Computed values

Calculations on a Ga atom (bonded to 4 O and 1 H; to 4 O without the defect; 2.15 Å from the defect) at interstitial H (charge -1; as H on metal; nearest metals Ga at 1.6 Å, Ga at 2.2 Å, In at 2.2 Å, Ga at 2.8 Å and Zn at 3.0 Å) in a-InGaZnO4 (cooling rate 270 K/ps) with LAK on r2SCAN geometries (remark: such values missed their lab check; a learned potential made the glass; usually not the lowest form at this charge) yield a gallium-71 quadrupolar coupling C_Q of -8.3 MHz.